Computed values

With r²SCAN+rVV10, we obtain for the (031) surface of La3ZnO (Imma) (remark: perhaps lowered by a distortion) an E_surf of 1.08 J m-2.
Calculations on the (110) surface of CuInSnS4 (Imma, no. 74) with DFT (r2SCAN) yield an E_surf of 0.39 J m-2.
With r²SCAN+rVV10, we obtain for the (110) surface of K3In4Bi4 (Immm, no. 71) an E_surf of 0.39 J m-2.
With r²SCAN+rVV10, we obtain for the (10-17) surface of ordered In1.5Ga0.5O3 (R3, no. 146) (remark: may be polar) an E_surf of 1.66 J m-2.
Calculations on the (001) surface of CsAu2Sn2 (I4/mmm, no. 139) with DFT (r2SCAN) yield an E_surf of 0.12 J m-2.
Calculations on the (010) surface of YSc2Sb (Cmcm) with DFT (r2SCAN) yield an E_surf of 0.90 J m-2.
With DFT (r2SCAN), we obtain for the (100) surface of Ni3(PO4)(P2O7) (P21/c, no. 14) an E_surf of 0.45 J m-2.
Calculations on the (111) surface of Cu3SbTe4 (I-42m) with r²SCAN+rVV10 yield an E_surf of 0.44 J m-2.
Calculations on the (11-20) surface of Chevrel-phase Mo3S4 with DFT (r2SCAN) yield an E_surf of 0.55 J m-2.
With DFT (r2SCAN), we obtain for the (11-3) surface of double perovskite Sr2CaTeO6 (remark: perhaps lowered by a distortion) an E_surf of 1.39 J m-2.
With DFT (r2SCAN), we obtain for the (111) surface of ZnAl2Se4 (Fd-3m, no. 227) an E_surf of 0.39 J m-2.
Calculations on the (100) surface of Sr3SiO (Pnma) with DFT (r2SCAN) yield an E_surf of 0.64 J m-2.